Simulation summary

Calculations on Mn substituting for Ni (site 1 of 2) in α-NiMoO4 (space group C2/m) (1 in 4) with r²SCAN yield a net spin moment of the cell of 11.01 μB and a largest spin moment on one atom of 4.352 μB. Calculations on the v_Sr× defect in Sr2MnS2F2 (space group P-4m2) (28-atom supercell) with HSE (remark: doubtful) yield a net spin moment of the cell of 0.500 μB and a largest spin moment on one atom of 4.200 μB. Calculations on the v_Ga× defect (site 4 of 5) in Ga7AlN6P2 (space group Pm) (32-atom supercell) with GGA-PBEsol (remark: doubtful: the moment doesn't fit the electron count, so bands are partly filled on this k-mesh) yield a net spin moment of the cell of 1.145 μB and a largest spin moment on one atom of 0.192 μB. With DFT-LDA, we obtain for a neutral Mg vacancy (3-fold site) in CaMg2Al2N4 (space group Cm) (27-atom cell) a net spin moment of the cell of 1.918 μB and a largest spin moment on one atom of 0.326 μB. Calculations on the Mg_Si defect (site 3 of 7) in 21R-SiC (space group R3m) (Mg doping level: 3.57%) with GGA-PBEsol (remark: doubtful: the moment doesn't fit the electron count, so bands are partly filled on this k-mesh) yield a net spin moment of the cell of 0.625 μB and a largest spin moment on one atom of 0.092 μB. Calculations on Se substituting for Cl (1-fold site) in K4Ru2OCl10 (space group I4/mmm) (1 in 20) with BEEF-vdW yield a net spin moment of the cell of 1 μB and a largest spin moment on one atom of 0.788 μB. Calculations on the Cl_i× defect in NaCl (32-atom supercell) with r²SCAN yield a net spin moment of the cell of 1 μB and a largest spin moment on one atom of 0.375 μB. With MN15-L, we obtain for the Sr_Bi defect in Bi2Si3O9 (space group P63/m) (1/4 substitution) a net spin moment of the cell of 1 μB and a largest spin moment on one atom of 0.280 μB. With DFT-LDA, we obtain for Ta substituting for Bi in rhombohedral Bi2Se3 (space group R-3m) (1 in 14) (remark: doubtful: the moment doesn't fit the electron count, so bands are partly filled on this k-mesh) a net spin moment of the cell of 1.318 μB and a largest spin moment on one atom of 0.623 μB. Calculations on the In_Pb defect in BaCaPb (space group Pnma) (1/8 substitution) with vdW-DF-cx (remark: doubtful) yield a net spin moment of the cell of 0.214 μB and a largest spin moment on one atom of 0.087 μB. With vdW-DF-cx, we obtain for the v_In× defect (site 1 of 3) in Y2Sc2In3N7 (space group R3m) (42-atom supercell) (remark: doubtful: the moment doesn't fit the electron count, so bands are partly filled on this k-mesh) a net spin moment of the cell of 1.711 μB and a largest spin moment on one atom of 0.210 μB. Calculations on the Ga_Zr defect in tetragonal ZrO2 (1/8 substitution) with optB86b-vdW yield a net spin moment of the cell of 0.999 μB and a largest spin moment on one atom of 0.104 μB. With GGA-PBEsol, we obtain for the In_As× defect (site 3 of 3) in InGaAsSb (space group Pmm2) (24-atom supercell) (remark: doubtful) a net spin moment of the cell of 0.219 μB and a largest spin moment on one atom of 0.024 μB. With GGA-PBEsol, we obtain for the Cd_Fe defect in CuFeI4 (space group C2) (1/6 substitution) (remark: doubtful: the moment doesn't fit the electron count, so bands are partly filled on this k-mesh) a net spin moment of the cell of 4.178 μB and a largest spin moment on one atom of 3.426 μB. Calculations on Ti substituting for V in NaCaVO4 (space group Cmcm) (1 in 4) with r²SCAN (remark: doubtful) yield a net spin moment of the cell of 1 μB and a largest spin moment on one atom of 0.318 μB. Calculations on the Cd_Al defect in a sheet of MgAl2Se4 (1/8 substitution) with mBEEF (remark: doubtful: the moment doesn't fit the electron count, so bands are partly filled on this k-mesh) yield a net spin moment of the cell of 0.778 μB and a largest spin moment on one atom of 0.170 μB. With r²SCAN, we obtain for a neutral Si vacancy in C40 CrSi2 (space group P6222) (27-atom cell) a net spin moment of the cell of 4.001 μB and a largest spin moment on one atom of 1.007 μB. Calculations on the Ir_Cd defect in wurtzite CdS (space group P63mc) (1/18 substitution) with PBEsol+SOC (remark: doubtful: the moment doesn't fit the electron count, so bands are partly filled on this k-mesh) yield a net spin moment of the cell of 2.869 μB, a largest spin moment on one atom of 1.514 μB and a largest orbital moment on one atom, in size of 0.536 μB. Calculations on Cr substituting for V (6-fold site) in HfNbV2O8 (space group Cm) (1 in 6) with HSE yield a net spin moment of the cell of 10 μB and a largest spin moment on one atom of 2.538 μB. With HSE, we obtain for the v_O× defect (site 1 of 2) in Ba2CaRuO6 (space group I4/m) (30-atom supercell) (remark: not the ground state) a net spin moment of the cell of 8 μB and a largest spin moment on one atom of 1.607 μB. Calculations on the Au_Zn defect in ZnCrPO5 (space group P-1) (1/4 substitution) with GGA-PBEsol (remark: doubtful: the moment doesn't fit the electron count, so bands are partly filled on this k-mesh) yield a net spin moment of the cell of 0.503 μB and a largest spin moment on one atom of 2.260 μB. Calculations on the As_S defect (site 3 of 3) in MgLa3AlS7 (space group P63) (1/14 substitution) with r2SCAN+D3(BJ) yield a net spin moment of the cell of 1 μB and a largest spin moment on one atom of 0.384 μB. Calculations on Pb substituting for Na in Fr2NaAlCl6 (space group Fm-3m) (1 in 4) with DFT-LDA yield a net spin moment of the cell of 0.997 μB and a largest spin moment on one atom of 0.235 μB. Calculations on the In_Ga defect in TiCoPdGa (space group F-43m) (1/8 substitution) with r²SCAN (remark: doubtful: the cells may be in different spin or electronic states, so their differences needn't come from the stated change) yield a net spin moment of the cell of 15.01 μB. With r²SCAN, we obtain for Cr substituting for Zn (4-fold site) in Zn2Mo3O8 (space group P63mc) (1 in 4) (remark: doubtful: this method may have relaxed the cell to another structure than the given one) a net spin moment of the cell of 3.994 μB and a largest spin moment on one atom of 2.535 μB. With r²SCAN, we obtain for the Ag_i× defect in RbAgO2 (space group Pmmm) (32-atom supercell) a net spin moment of the cell of 1 μB and a largest spin moment on one atom of 0.091 μB. With DFT-LDA, we obtain for the v_Te× defect (site 1 of 3) in W2Mo2S5Te3 (space group P3m1) (48-atom supercell) a net spin moment of the cell of 0.003 μB and a largest spin moment on one atom of 0.000 μB. Calculations on a neutral Na vacancy (site 2 of 2) in Na2ScAgF6 (space group R3) (30-atom cell) with GGA-PBEsol yield a net spin moment of the cell of 1 μB and a largest spin moment on one atom of 0.441 μB. With DFT-LDA, we obtain for the Al_Sr× defect in SrAlSiN3 (space group P21) (48-atom supercell) a net spin moment of the cell of 0.999 μB and a largest spin moment on one atom of 0.149 μB. Calculations on the In_Sn defect in Ba3HfSn2O9 (space group P-3m1) (1/6 substitution) with r²SCAN (remark: doubtful) yield a net spin moment of the cell of 1 μB. Calculations on the Sn_V defect in Zn3V2O8 (space group Cmce) (1/4 substitution) with r²SCAN yield a net spin moment of the cell of 0.998 μB and a largest spin moment on one atom of 0.164 μB. With r²SCAN, we obtain for the P_O defect (next to 4 Gd) in pyrochlore Gd2Zr2O7 (1/28 substitution) a net spin moment of the cell of 57 μB and a largest spin moment on one atom of 6.921 μB.